Calculated properties

crystal	space group	functional	formation energy per atom [eV per atom]
Ta₃Nb₄CN₆	I4mm, tetragonal	rev-vdW-DF2	-1.17